| crystal | space group | system | theory | lowest zone-center optical phonon frequency (negative if imaginary) [cm^-1] |
|---|---|---|---|---|
| ordered GaP$_{0.75}$Sb$_{0.25}$ | Amm2, no. 38 | - | SevenNet-l3i5 (machine-learned potential) | 63.12 |
| ordered Ga$_{0.5}$Al$_{0.5}$As | R3m, no. 160 | under biaxial strain of -2.4% in the (0001) plane, other dimensions fixed | PBEsol | 52.33 |